- cubic yttrium oxide, aluminum–oxygen complex (Al<sub>Y</sub>–O<sub>i</sub>), charge 0, on the Y site with 6 O at 2.25 to 2.33 Å, atom: O with 1 O at 1.49 Å, 1 Al at 1.92 Å and 2 Y at 2.46 to 2.61 Å, part of the defect: HSE06 ΔSCF on r²SCAN geometries (remark: such values missed their lab check) O 1s binding energy shift with respect to the pristine bulk 2.85 eV
- A-lanthanum oxide, germanium–vacancy complex (Ge<sub>La</sub>–V<sub>O</sub>), charge +1, on the O site with 4 La at 2.37 to 2.45 Å, atom: O with 1 Ge at 1.92 Å and 3 La at 2.37 to 2.41 Å, 1.9 Å from the defect: PBEsol ΔSCF on r²SCAN geometries (remark: such values missed their lab check) O 1s binding energy shift with respect to the corresponding site in the pristine bulk 0.63 eV, O 1s binding energy minus its site-averaged value in the defect-free lattice 0.76 eV
- amorphous HfO<sub>2</sub> on an amorphous InGaZnO<sub>4</sub> substrate, O atom (bonded to 1 H at 1.00 Å and 3 Hf at 2.15 to 2.29 Å; bonded to the added H; 3.5 Å into the amorphous HfO2 from the interface) at an O vacancy with added H (charge +3; 2.7 Å into the amorphous HfO2 from the interface) in a stack: r²SCAN ΔSCF on HSE06 geometries (remark: atoms' shifts narrowly missed their lab check; one small model of the interface; includes a wider rearrangement of the stack; atoms move off their sites; the passivant doesn't stay bonded at the defect) O 1s core-level shift (CLS) referenced to the same atom in the defect-free cell 1.50 eV
- SiO<sub>2</sub>/GaN (polar faces), O atom (bonded to 1 Si at 1.66 Å and 2 Ga at 1.93 to 2.02 Å; 2.9 Å from the defect's centre; 0.6 Å into the amorphous SiO2 from the interface at the Ga face (0001) of GaN) at an N vacancy with added F (charge +2; 1.4 Å into the GaN from the interface at the Ga face (0001) of GaN) in a stack: HSE06 ΔSCF (remark: atoms' shifts narrowly missed their lab check; one small model of the interface) O 1s core-electron binding energy shift (ΔCEBE), zeroed at the interior average of the amorphous SiO<sub>2</sub> film without the defect 0.74 eV
- monoclinic HfO2(010) between Pt(111) electrodes, O atom (bonded to 4 Hf at 2.08 to 2.30 Å; 3.8 Å from the defect's centre; 4.1 Å into the monoclinic HfO2(010) from the electrode's outer plane) at interstitial N (1.2 Å outside the electrode's outer plane) in a stack: PBEsol ΔSCF on r²SCAN geometries (remark: atoms' shifts narrowly missed their lab check; one small model of the interface; the shift's zero is unsure by a few tenths of an eV) O 1s BE shift (zero at the mean line of defect-free monoclinic HfO<sub>2</sub>(010), 3–5.5 Å from the metal) 0.19 eV, initial-state term of ΔE<sub>B</sub>(O 1s) relative to the mean E<sub>B</sub> at 3–5.5 Å from the metal in defect-free monoclinic HfO<sub>2</sub>(010) 0.14 eV, final-state (screening) component of the O 1s binding-energy shift with respect to the mean peak position 3–5.5 Å from the metal in monoclinic HfO<sub>2</sub>(010) without the defect 0.05 eV
- low-cristobalite SiO<sub>2</sub> (101) facet terminated by single silanols at 4.9/nm², O atom (in C5H15N2O3Sn; bonded to 2 O) of the adsorbed product of the step O-SnMe(NMe2)2* + O3 → O-Sn(NMe2)2(OOOMe)* (earlier: SnMe(NMe2)3 binds at O-H and loses NMe2 as HNMe2), adsorbed at a surface density of 0.61 × 10¹⁴ per cm²: HSE06 ΔSCF on r²SCAN+rVV10 geometries (remark: not checked against measurements; the product may have lower forms; less sure, as electrons probably drifted into a level that the hole pulls down) ΔE<sub>B</sub>(O 1s) vs. gaseous O<sub>3</sub> (O bonded to 2 O) -6.76 eV
- amorphous ZrO<sub>2</sub> on an amorphous Al<sub>2</sub>O<sub>3</sub> substrate, O atom (bonded to 3 Al at 1.80 to 1.95 Å and 1 Zr at 2.49 Å; 2.2 Å from the defect's centre; 1.8 Å into the amorphous Al2O3 from the interface) at an O vacancy (charge 0; 3.0 Å into the amorphous Al2O3 from the interface) in a stack: r²SCAN ΔSCF on HSE06 geometries (remark: atoms' shifts narrowly missed their lab check; one small model of the interface; includes this model's interface dipole) O 1s core-electron binding energy shift (ΔCEBE), zeroed at the interior average of the amorphous ZrO<sub>2</sub> film without the defect 0.56 eV
- amorphous HfO<sub>2</sub> on an amorphous In<sub>3</sub>GaZn<sub>2</sub>O<sub>8</sub> substrate, O atom (bonded to 1 H at 0.98 Å, 1 Ga at 2.11 Å, 1 In at 2.24 Å and 1 Hf at 2.33 Å; bonded to the added H; 1.9 Å into the amorphous In3GaZn2O8 from the interface) at N on O's site with added H (charge +5; spin moment 1 μB; 1.8 Å into the amorphous In3GaZn2O8 from the interface) in a stack: r²SCAN ΔSCF on HSE06 geometries (remark: atoms' shifts narrowly missed their lab check; one small model of the interface; the mean of any spin-split line; includes a wider rearrangement of the stack; atoms move off their sites) O 1s core-level shift (CLS) referenced to the same atom in the defect-free cell 2.46 eV
- β-gallium oxide (C2/m), beryllium–indium complex (Be<sub>Ga</sub>–In<sub>Ga</sub>), charge -1, on the Ga site with 4 O at 1.84 to 1.87 Å and the Ga site with 6 O at 1.94 to 2.07 Å, atom: O with 1 Be at 1.65 Å, 1 Ga at 1.91 Å and 1 In at 2.08 Å, 1.7 Å from the defect: HSE06 ΔSCF on r²SCAN geometries (remark: such values missed their lab check) O 1s binding energy shift with respect to the corresponding site in the pristine bulk -1.15 eV, O 1s binding energy minus its site-averaged value in the defect-free lattice -1.38 eV
- melt-quenched amorphous InGaZnO<sub>4</sub> (quench rate 270 K/ps), O atom (neighbours Ga at 1.91 Å (which has 5 O), Ga at 1.91 Å (5 O), In at 2.20 Å (5 O); 3.59 Å from the defect) at an O vacancy with one H 3.6 Å away (charge -1; as H on metal; the missing O was bonded to 2 In and 1 Ga; the metals nearest to the vacant site are Zn at 1.5 Å, In at 1.9 Å, Zn at 2.1 Å, Zn at 2.6 Å and Ga at 3.0 Å): HSE06 ΔSCF on r²SCAN geometries (remark: not checked against measurements; a learned potential made the glass; metals trap two of the electrons, and in HSE06 such forms are almost never as stable as charge +1; includes a lasting rearrangement of the glass; without the cell's charged background, about 0.2 eV higher per unit of positive charge) O 1s core-level shift (CLS) from the mean O binding energy in the pristine film -0.23 eV
- HfO2/SiO2 on Si(110), O atom (bonded to 2 Si at 1.67 to 1.71 Å with an angle of 121°; 2.6 Å from the defect's centre; 0.9 Å into the amorphous SiO2 from the Si/SiO2 interface at the channel's upper face) at an O vacancy (charge 0; 2.2 Å into the amorphous SiO2 from the SiO2/HfO2 interface nearest the channel's upper face) in a stack: HSE06 ΔSCF (remark: atoms' shifts narrowly missed their lab check; one small model of the interface) O 1s core-level shift (CLS) referenced to the same atom in the defect-free cell -0.64 eV
- SiO<sub>2</sub>/Si(001) under 1.5% biaxial compressive strain, O atom (bonded to 1 Si at 1.53 Å; 0.0 Å from the defect's centre; 5.4 Å into the amorphous SiO2 from the interface) at an O dangling bond (backed by one Si) (charge -1; 5.4 Å into the amorphous SiO2 from the interface) in a stack: r²SCAN ΔSCF on HSE06 geometries (remark: atoms' shifts narrowly missed their lab check; one small model of the interface) O 1s core-electron binding energy shift (ΔCEBE), zeroed at the interior average of the amorphous SiO<sub>2</sub> film without the defect -5.40 eV
- monoclinic HfO<sub>2</sub>(010) sandwiched between TiN(001) electrodes with an excess of 3.7 O atoms/nm², O atom (bonded to 1 Si at 1.69 Å and 3 Hf at 2.22 to 2.46 Å; bonded to the added Si; 4.3 Å into the monoclinic HfO2(010) from the electrode's outer plane) at Si on Hf's site (3.6 Å into the monoclinic HfO2(010) from the electrode's outer plane) in a stack: LAK ΔSCF on r²SCAN geometries (remark: atoms' shifts narrowly missed their lab check; one small model of the interface; includes a wider rearrangement of the stack) O 1s core-level shift (CLS) referenced to the same atom in the defect-free cell 1.05 eV
- clean m-HfO<sub>2</sub>(001), O atom (in C4H10AlO; bonded to C and Al, and to Hf of the surface) of reacted AlMe2(OiPr) (split into C4H10AlO (on Hf and O) and CH3 (on Hf)), adsorbed at a surface density of 0.95 × 10¹⁴ per cm²: PBEsol ΔSCF on r²SCAN+rVV10 geometries (remark: not checked against measurements; the surface is metastable, as it has a lower form; other products may be lower) O 1s CLS vs. the central O of C–O–Al in gaseous Me2AlOiPr 0.59 eV
- Ti<sub>3</sub>AlC–monoclinic HfO<sub>2</sub>–Ti<sub>3</sub>AlC junction with all three layers (001)-oriented, O atom (bonded to 2 Hf at 2.01 to 2.02 Å and 1 Ti at 2.11 Å; 2.9 Å from the defect's centre; 2.1 Å into the monoclinic HfO2(001) from the electrode's outer plane) at interstitial B (0.6 Å outside the electrode's outer plane) in a stack: PBEsol ΔSCF on r²SCAN geometries (remark: atoms' shifts narrowly missed their lab check; one small model of the interface; the stack's own moments are left out) O 1s core-level shift (CLS) referenced to the same atom in the defect-free cell -0.27 eV, initial-state contribution to the O 1s core-level shift relative to the same atom without the defect -0.31 eV, final-state (screening) contribution to the O 1s binding energy shift relative to the same atom in the defect-free structure 0.04 eV
- amorphous In-Ga-Zn oxide (In:Ga:Zn = 3:1:1), O atom (neighbours Ga at 1.94 Å (which has 4 O), Zn at 2.06 Å (4 O), In at 2.20 Å (5 O), In at 2.40 Å (5 O); 2.63 Å from the defect) at an O vacancy (charge +2; the missing O was bonded to 3 In; nearest metals In at 2.2 Å, In at 2.5 Å, In at 3.1 Å, Ga at 3.5 Å and In at 3.5 Å): r²SCAN ΔSCF (remark: not checked against measurements; a learned potential made the glass; without the cell's charged background, about 0.2 eV higher per unit of positive charge) O 1s core-level shift (CLS) from the mean O binding energy in the pristine film 0.61 eV